Computed values

Crystal, System, Method, Remark, NQCC C_Q for ¹⁷O [MHz]
amorphous InGaZnO4, "O atom (bonded to 1 Ga and 3 Zn; 2.68 Å from the defect) at an O vacancy (charge +2; the missing O was bonded to 2 In and 2 Zn; nearest metals Zn at 2.0 Å, In at 2.2 Å, In at 2.5 Å, Zn at 2.6 Å and Ga at 3.1 Å)", HSE06 on r2SCAN geometries, such values missed their lab check; a learned potential made the glass; includes a lasting rearrangement of the glass, -4.74